Crystal & Symmetry & Method & Remark & Result \\
\hline
cubic ordered Ga$_{0.75}$Al$_{0.25}$P & P$\bar{4}$3m & CAM-B3LYP & - & theoretical band gap E$_{g}$ 4.95 eV \\
half-Heusler BiIrHf & - & r2SCAN meta-GGA & - & E$_{form}$ -0.70 eV per atom \\
triclinic SnInAgTe$_{3}$Se & P1 & AM05 & - & theoretical lowest direct bandgap 0.605 eV \\
Pd2Ga2Ge & P-3m1 & HSE06 hybrid DFT & - & volume 16.6 A^3/atom \\
trigonal ordered Sn$_{0.5}$Si$_{0.5}$Pb$_{3}$ & P3m1 & HSE06 hybrid DFT & - & C$_{33}$ 63.02 GPa; C$_{44}$ 12.71 GPa; Voigt-Reuss-Hill Poisson ratio ν$_{VRH}$ 0.319; isotropic aggregate V$_{P}$ 2.625 km s⁻¹; isotropic aggregate V$_{S}$ 1.354 km s⁻¹; Debye temperature from elastic wave velocities 134.6 K \\
Al2TeSe4 & I4/m & DFT-LDA & - & directional harmonic mean hole mass ⟨1/m$_{h}$*⟩⁻¹ 0.810 m₀; Voigt–Reuss–Hill shear modulus 23.35 GPa; aggregate Young's modulus Y (VRH) 54.38 GPa; C$_{11}$ 55.68 GPa; C$_{12}$ -2.22 GPa; C$_{13}$ 14.84 GPa \\
tetragonal ordered Ba$_{2}$Mg$_{0.5}$Cd$_{0.5}$ & P4/mmm & r2SCAN meta-GGA & without LO-TO splitting & highest Γ-point phonon frequency 160 cm-1 \\
tetragonal GaCuZr$_{4}$ & I422 & HSE06 hybrid DFT & - & volume 19.7 A^3/atom \\